Simulation summary

Calculations on hexagonal ZrN in P63/mmc (lattice fixed to that of NbN) with MACE-MPA-0 (machine-learned potential) yield a lowest optical phonon at the zone centre (negative if imaginary) of 221.2 cm⁻¹.